Computed values

Q: What does r2SCAN give for In2ZnLa (P4/mmm)?
A: The heat of formation is -0.43 eV atom⁻¹.

Task: estimate the PBEsol result for NbAlCa2O6 (I4/m).
Answer: heat of formation -3.08 eV atom⁻¹